{"compound": "amorphous In-Ga-Zn oxide (In:Ga:Zn = 10:1:1)", "system": "O atom (neighbours Ga at 1.85 Å (which has 4 O), In at 2.09 Å (4 O), In at 2.11 Å (3 O); 3.23 Å from the defect) at an O vacancy holding one H (charge -1; as H on metal; the missing O was bonded to 3 In; nearest metals In at 2.1 Å, In at 2.1 Å, In at 3.1 Å, In at 3.6 Å and Ga at 3.7 Å)", "method": "HSE06 ΔSCF on r²SCAN geometries", "remark": "not checked against measurements; a learned potential made the glass; it may ionize in a larger cell; metals trap two of the electrons, and in HSE06 such forms are almost never as stable as charge +1; includes a lasting rearrangement of the glass; without the cell's charged background, about 0.2 eV higher per unit of positive charge", "core-level O 1s binding-energy shift (relative to its element's mean in the defect-free film) [eV]": 0.15}
{"compound": "amorphous In-Ga-Zn-O (In:Ga:Zn = 2:1:3)", "system": "O atom (neighbours Zn at 1.90 Å (which has 4 O), Zn at 1.92 Å (5 O), In at 2.17 Å (6 O), Zn at 2.50 Å (5 O)), defect-free, quenched sample 1", "method": "LAK ΔSCF on r²SCAN geometries", "remark": "not checked against measurements; a learned potential made the glass", "core-level O 1s binding-energy shift (relative to its element's mean in the defect-free film) [eV]": -1.17}
{"compound": "amorphous InGaZnO4 of low density (5.53 g/cm³)", "system": "O atom (of a hydroxyl; neighbours Ga at 2.05 Å (which has 4 O), In at 2.30 Å (6 O), In at 2.39 Å (5 O); H at 0.987 Å; 0.99 Å from the defect) at an O vacancy holding two H (charge +2; as one H on metal and a hydroxyl; the missing O was bonded to 2 In, 1 Ga and 1 Zn; nearest metals Ga at 1.7 Å, Zn at 2.0 Å, In at 2.6 Å, In at 2.9 Å and Ga at 3.1 Å)", "method": "LAK ΔSCF on r²SCAN geometries", "remark": "a learned potential made the glass; without the cell's charged background, about 0.2 eV higher per unit of positive charge", "core-level O 1s binding-energy shift (relative to its element's mean in the defect-free film) [eV]": 1.88}
{"compound": "amorphous In-Ga-Zn-O (In:Ga:Zn = 3:1:1)", "system": "random atom, defect-free", "method": "r²SCAN ΔSCF", "remark": "not checked against measurements; a learned potential made the glass", "core-level O 1s binding-energy shift (relative to its element's mean in the defect-free film, mean over 32 sites) [eV]": 0.01, "core-level O 1s binding-energy shift (relative to its element's mean in the defect-free film, lowest of 32 sites) [eV]": -0.74, "core-level O 1s binding-energy shift (relative to its element's mean in the defect-free film, highest of 32 sites) [eV]": 0.94, "scatter (1σ) of the core-level O 1s binding-energy shift (over 32 sites) [eV]": 0.40, "core-level O 1s binding-energy shift (relative to its element's mean in the defect-free film, mean over the 8 sites where it's bonded to 2 In and 1 Ga) [eV]": -0.04, "core-level O 1s binding-energy shift (relative to its element's mean in the defect-free film, mean over the 3 sites where it's bonded to 2 In, 1 Ga and 1 Zn) [eV]": 0.28}